DFT results

[r2SCAN+rVV10] hexagonal TaB2 (10-12)/hexagonal AuSn (10-11) interface (remark: the work of separation and contact potential missed their lab checks): CPD = -0.36 eV
[r2SCAN+rVV10] orthorhombic YGe3 (010)/cubic NdHg (110) interface (remark: the work of separation and contact potential missed their lab checks): CPD = 1.52 eV
[r2SCAN+rVV10] tetragonal TiAl3 (101)/tetragonal In (110) interface (remark: the work of separation and contact potential missed their lab checks): CPD = 0.15 eV
[r2SCAN+rVV10] tetragonal Zr3Ge (100)/tetragonal NbAs (001) interface: CPD = -1.04 eV
[r2SCAN+rVV10] P-62m TaN(11-20) on Pa-3 PdSb2(100): CPD = 0.51 eV
[r2SCAN+rVV10] orthorhombic Pd3S (001)/cubic CoSi2 (110) interface (remark: the work of separation and contact potential missed their lab checks): CPD = 0.24 eV
[r2SCAN+rVV10] Fd-3m PrMg2(111) on Fm-3m ZrB12(111) (remark: the work of separation and contact potential missed their lab checks): CPD = -1.54 eV
[r2SCAN+rVV10] cubic NiSi2 (111)/cubic LaNi2 (111) interface: CPD = 1.62 eV
[r2SCAN+rVV10] tetragonal SrGa4 (112)/orthorhombic PtGe2 (101) interface (remark: the work of separation and contact potential missed their lab checks): CPD = -0.72 eV
[r2SCAN+rVV10] cubic NdZn (110)/hexagonal Ni3N (11-21) interface (remark: the work of separation and contact potential missed their lab checks): CPD = -1.79 eV
[r2SCAN+rVV10] hexagonal Zr (0001)/TaN (11-20) (P-62m) interface: CPD = -0.67 eV